Q: What does DFT (r2SCAN) give for an O atom (bonded to 3 In and 1 Ga; 3.20 Å from the defect) at an O vacancy holding one H (charge +1; as H on metal; the missing O was bonded to 1 In and 2 Ga; nearest metals Ga at 2.1 Å, Ga at 2.5 Å, In at 3.1 Å, Ga at 3.2 Å and Ga at 3.6 Å) in amorphous indium gallium oxide with an atomic In:Ga ratio of 2:1 (remark: not checked against measurements; a learned potential made the glass; without the cell's charged background, about 0.2 eV higher per unit of positive charge; with the core hole its sign may differ)?
A: The ΔEB(O 1s, initial state) with respect to the pristine-film O average is 0.33 eV and the defect-induced initial-state shift in the O 1s binding energy of the same atom is 0.26 eV.

Task: estimate the r2SCAN+rVV10 result for a vacuum-separated HfO2 (111) slab containing 5 cation planes and constructed from the non-centrosymmetric orthorhombic structure (space group Pca2_1) (polar axis c, with 1 × (O replaced by N on the positive face and O replaced by F on the negative face) per 45 Å² cell) (remark: not checked against measurements).
Answer: average bond length of 2-fold coordinated F at the negative polar surface 2.16 angstrom, mean net atomic charge from Bader analysis for fluorine bonded to 2 cations on the face at the negative end of the polarisation -0.77 e, average bond length of 2-fold coordinated O at the negative polar surface 1.99 angstrom, mean net atomic charge from Bader analysis for oxygen bonded to 2 cations on the face at the negative end of the polarisation -1.26 e, average bond length of 3-fold coordinated O at the negative polar surface 2.14 angstrom and mean net atomic charge from Bader analysis for oxygen bonded to 3 cations on the face at the negative end of the polarisation -1.33 e